Calculated properties

Compound  Space group  Theory  Hole mass (at 2° from the normal to the ab plane) [m_e]  Hole mass (along b) [m_e]  Hole mass (at 2° from a) [m_e]
monoclinic Rb2TiCl4F2  No. 12  r2SCAN+rVV10  1.2  1.3  20